Simulation summary

- AgNi2S3 (P-3m1): r2SCAN mean Bader basin volume (Ag) 18.9 Å³, mean Bader basin volume (Ni) 10.2 Å³, mean Bader basin volume (S) 19.5 Å³
- RbNaPuBr6 (P-31c): r2SCAN+rVV10 shifted to the HSE06 gap refractive index at long wavelengths 1.78, electronic permittivity 3.16, refractive index at 589 nm 1.86, birefringence at long wavelengths 0.041, birefringence at 589 nm 0.078, onset of direct absorption at 1 per μm 2.33 eV
- ZnTiLa2Sb2O2 (P-4m2, #115): r2SCAN bulk modulus 69 GPa
- V10Si6C (P-31m, #162): r2SCAN net moment 0.04 μB per atom
- Pd4Li15 (I-43d, #220): r2SCAN energy of formation -0.23 eV per atom
- Ti2Fe4O9 (Cc, #9): r2SCAN+U gap slope with pressure -11.0 meV/GPa, calculated gap slope with log volume 2.10 eV, calculated least direct gap slope with log volume 1.97 eV, log moment slope with log volume 0.11, hydrostatic bulk modulus 191 GPa
- Ga2Au2ZrLa (P-6m2, #187): r2SCAN sizes of spin moments (with spin-orbit coupling, Zr) 0.18 μB, net spin moment (with spin-orbit coupling) 0.59 μB per formula unit
- RhGaNiO4 (P4_122, #91): r2SCAN+U volume 10.4 Å³ per atom
- Zr2In2MnS6 (C2/m, #12): r2SCAN bulk over shear modulus 1.69, longitudinal sound speed 4.07 km/s, transverse sound speed 2.34 km/s, mean sound speed 2.60 km/s, Debye temperature 268 K, minimum lattice thermal conductivity 0.58 W/(m K)
- In2PtPdCa (P4/nmm, #129): r2SCAN shear modulus 17.5 GPa, Young's modulus 49.2 GPa, Poisson ratio 0.41, density 8.62 g/cm³, hydrostatic bulk modulus 84.4 GPa, universal anisotropy index 1.9
- Tb2BaS4 (Pnma, #62): HSE06 (remark: 4f levels left out) calculated least direct gap 2.58 eV
- ordered InSb0.5P0.5 (I-42d, #122): r2SCAN+rVV10 distance to the next valence band 0.01 eV
- PaNS (P4/nmm): HSE06 calculated band gap 0.65 eV
- W2Ta (Cmcm, #63): r2SCAN electrons per atom (filled shells, Ta 5d) 4.0, band centre from the Fermi level (filled shells, Ta 5d) -2.35 eV, electrons per atom (filled shells, W 5d) 5.0, band centre from the Fermi level (filled shells, W 5d) -2.44 eV
- Fr2ZnF5 (P4/mmm): HSE06 sizes of the largest moments within atomic spheres (Zn) 0.31 μB, sizes of the largest moments within atomic spheres (F) 0.18 μB
- HgFr2Po2 (C2/m, #12): r2SCAN+rVV10 field gradient Vzz (Fr) 21.0 ×10²¹ V/m², field gradient's asymmetry (Fr) 0.22, field gradient Vzz (Po) 118 ×10²¹ V/m², field gradient's asymmetry (Po) 0.12